Simulation summary

| compound | space group | case | theory | remark | result |
|---|---|---|---|---|---|
| BiSbTe3 | #10 | platinum-on-bismuth substitution (PtBi), an ordered alloy | r2SCAN+rVV10 with HSE06 band edges | an unsure finite-size correction; a charge may not be stable; unreliable, as a larger cell changes the relaxation energy greatly; this method missed its lab check on levels | structural relaxation energy after a defect of charge 0 captures a hole 0.17 eV; mean phonon energy of the q → q + 1 hole-capture transition with q = 0 10 meV |
| β-gallium(III) oxide | - | fluorine–vacancy complex (FO–VGa), on the Ga site with 4 O neighbours at a mean 1.84 Å and the O site with 3 Ga neighbours at a mean 1.91 Å, net spin 3 μB at charge +1 and 2 μB at charge 0, in a metastable form at charge +1 | DD-r2SCAN | such values missed their lab check | Franck–Condon energy EFC in final charge state +1, from the ground-state geometry of initial charge state 0 1.22 eV; Huang–Rhys factor for lattice relaxation after the charge-state change 0 → +1, evaluated in charge state +1 33; ħω_eff, charge state q = +1, along the +1/0 configuration coordinate 32 meV; Franck–Condon energy EFC in final charge state 0, from the ground-state geometry of initial charge state +1 1.57 eV; Huang–Rhys factor for lattice relaxation after the charge-state change +1 → 0, evaluated in charge state 0 40; ħω_eff, charge state q = 0, along the +1/0 configuration coordinate 36 meV |
| alpha-calcium fluoride | - | vacancy on the fluorine sublattice (VF), net spin 0 μB at charge +1 and 1 μB at charge 0 | DD-r2SCAN | such values missed their lab check | Franck–Condon energy EFC in final charge state +1, from the ground-state geometry of initial charge state 0 2.03 eV; Huang–Rhys factor for lattice relaxation after the charge-state change 0 → +1, evaluated in charge state +1 58; ħω_eff, charge state q = +1, along the +1/0 configuration coordinate 30 meV; Franck–Condon energy EFC in final charge state 0, from the ground-state geometry of initial charge state +1 2.09 eV; Huang–Rhys factor for lattice relaxation after the charge-state change +1 → 0, evaluated in charge state 0 55; ħω_eff, charge state q = 0, along the +1/0 configuration coordinate 34 meV |
| bixbyite indium(III) oxide | #206 | tin–vacancy complex (SnIn–VO), on the In site with 6 O neighbours at a mean 2.19 Å, net spin 1 μB at charge +2 and 0 μB at charge +1 | DD-r2SCAN | one charge is never the lowest (negative U); the pair isn't bound at some charges; such values missed their lab check | Franck–Condon energy EFC in final charge state +2, from the ground-state geometry of initial charge state +1 0.92 eV; Huang–Rhys factor for lattice relaxation after the charge-state change +1 → +2, evaluated in charge state +2 35; ħω_eff, charge state q = +2, along the +2/+1 configuration coordinate 22 meV; ħω_eff, charge state q = +1, along the +2/+1 configuration coordinate 22 meV |